Computed values

[r²SCAN] orthorhombic IrCsPoO6 (space group Imma), 193Ir Mössbauer spectroscopy: isomer shift at Ir nuclei with respect to a metallic Ir absorber = 0.48 mm/s
[r²SCAN] hexagonal IrCa (space group P6_3/mmc), 193Ir Mössbauer spectroscopy: isomer shift at Ir nuclei with respect to a metallic Ir absorber = 2.94 mm/s
[r²SCAN] cubic ZnIrFeV (space group F-43m), 193Ir Mössbauer spectroscopy: isomer shift at Ir nuclei with respect to a metallic Ir absorber = 1.02 mm/s
[r²SCAN+rVV10] Bi7IrBr12 (space group R-3m), 193Ir Mössbauer spectrum: isomer shift at Ir nuclei with respect to a metallic Ir absorber = -0.20 mm/s
[r²SCAN] monoclinic Ir2Nb5Ta5 (space group C2/m), 193Ir Mössbauer spectroscopy: isomer shift at Ir nuclei with respect to a metallic Ir absorber = 1.32 mm/s
[r²SCAN] monoclinic IrRh6Cr2 (space group C2/m), 193Ir Mössbauer spectroscopy: isomer shift at Ir nuclei with respect to a metallic Ir absorber = 1.09 mm/s
[r²SCAN] tetragonal Sn10Ir4La5 (space group P4/mbm), 193Ir Mössbauer spectroscopy: isomer shift at Ir nuclei with respect to a metallic Ir absorber = -0.56 mm/s
[r²SCAN] trigonal Ir2ScO6 (space group P-31m), 193Ir Mössbauer spectroscopy: isomer shift at Ir nuclei with respect to a metallic Ir absorber = -0.58 mm/s